First-principles data

- clean (0001) surface of ruthenium in comparison with amorphous SiO2 bearing 4.1 OH per square nanometer, initial uptake of tetrakis(dimethylamido)zirconium with no inhibitor, precursor pressure at the surface 10 Pa: transition-state theory on optB88-vdW//r2SCAN+rVV10 (no better than guessing on published processes) (remark: r2SCAN+rVV10 missed its lab check on sticking probabilities; first steps on ideal surfaces, not a film's selectivity; one patch of a glass that a learned potential made; the slab has a lower form; this approach missed its lab check on selectivity; uptake on Ru(0001) may be too high; uptake on SiO2 may be too high) log10 uptake rate on Ru(0001) minus log10 uptake rate on SiO2 at 150 °C 0.0, log10 uptake rate on Ru(0001) minus log10 uptake rate on SiO2 at 250 °C 0.0, log10 uptake rate on Ru(0001) minus log10 uptake rate on SiO2 at 350 °C 0.0